Q: What does the study of a defect (r²SCAN+rVV10, along one configuration coordinate) give for Au on Hg's site in Ag2HgSnS4 in Pmn21?
A: The Huang-Rhys factor of the defect is 14.1 and the acceptor-related photoluminescence bandwidth (room temperature) is 0.23 eV.

Task: estimate the the study of a defect (r²SCAN+rVV10, along one configuration coordinate) result for a Sb-on-Te substitution (SbTe) in CdBeTe2 in P4_12_12.
Answer: Huang-Rhys factor of the defect 12.5 and acceptor-related photoluminescence bandwidth (room temperature) 0.31 eV

Task: estimate the the study of a defect (r²SCAN, along one configuration coordinate) result for a Si-on-vanadium substitution (Si_V) in AlV3O9 in C2/c.
Answer: Huang-Rhys factor of the defect 10.2 and acceptor-related photoluminescence bandwidth (room temperature) 0.61 eV

Task: estimate the the study of a defect (r²SCAN, along one configuration coordinate) result for a P-on-S substitution (PS) in SrCuZnGaS4 in I-4.
Answer: Huang-Rhys factor of the defect 12.1 and acceptor-related photoluminescence bandwidth (room temperature) 0.27 eV

Q: What does the study of a defect (r²SCAN+rVV10, along one configuration coordinate) give for an In-on-Sn substitution (InSn) in RhSnCl5 in P2_1/c (remark: relaxed again to a c axis 14% shorter than its try's)?
A: The Huang-Rhys factor of the defect is 314.0.

Task: estimate the the study of a defect (r²SCAN, along one configuration coordinate) result for a P-on-S substitution (PS) in Li2Ba3Cu2MgGe2SiS12 in P1.
Answer: Huang-Rhys factor of the defect 7.9

Task: estimate the the study of a defect (r²SCAN+rVV10, along one configuration coordinate) result for a Sb-on-Te substitution (SbTe) in In7Te10 in R32.
Answer: Huang-Rhys factor of the defect 16.6 and acceptor-related photoluminescence bandwidth (room temperature) 0.26 eV

Q: What does the study of a defect (r²SCAN, along one configuration coordinate) give for a P-on-S substitution (PS) in RbZn2GaS4 in C2/c?
A: The Huang-Rhys factor of the defect is 12.7.

Q: What does the study of a defect (r²SCAN, along one configuration coordinate) give for an As-on-Se substitution (AsSe) in BaPd(SeO3)2 in C2/c?
A: The Huang-Rhys factor of the defect is 13.8 and the acceptor-related photoluminescence bandwidth (room temperature) is 0.54 eV.

Task: estimate the the study of a defect (r²SCAN+rVV10, along one configuration coordinate) result for an Al-on-Si substitution (AlSi) in Be2SiS2Br4 in Fdd2.
Answer: Huang-Rhys factor of the defect 19.7 and acceptor-related photoluminescence bandwidth (room temperature) 0.54 eV

Task: estimate the the study of a defect (r²SCAN, along one configuration coordinate) result for a Li-on-Mg substitution (LiMg) in Mg3BN3 in P4/mmm.
Answer: Huang-Rhys factor of the defect 9.3 and acceptor-related photoluminescence bandwidth (room temperature) 0.47 eV

Q: What does the study of a defect (r²SCAN, along one configuration coordinate) give for a Na-on-Ca substitution (NaCa) in Ca3Sn2O7 in Cmc2_1?
A: The Huang-Rhys factor of the defect is 22.5 and the acceptor-related photoluminescence bandwidth (room temperature) is 0.66 eV.

Q: What does the study of a defect (r²SCAN, along one configuration coordinate) give for a P-on-S substitution (PS) in K2PdSi5S12 in P4/nbm?
A: The Huang-Rhys factor of the defect is 6.1.

Task: estimate the the study of a defect (r²SCAN+rVV10, along one configuration coordinate) result for a Rb-on-Sr substitution (RbSr) in Na6SrBr8 in Fm-3m.
Answer: Huang-Rhys factor of the defect 107.2 and acceptor-related photoluminescence bandwidth (room temperature) 0.68 eV

Q: What does the study of a defect (r²SCAN+rVV10, along one configuration coordinate) give for a Pd-on-Ag substitution (PdAg) in AgCdBeAlS4 in Pc?
A: The Huang-Rhys factor of the defect is 11.3 and the acceptor-related photoluminescence bandwidth (room temperature) is 0.35 eV.

Q: What does the study of a defect (r²SCAN, along one configuration coordinate) give for a N-on-O substitution (NO) in CaAl12O19 in P6_3/mmc?
A: The Huang-Rhys factor of the defect is 19.8 and the acceptor-related photoluminescence bandwidth (room temperature) is 0.88 eV.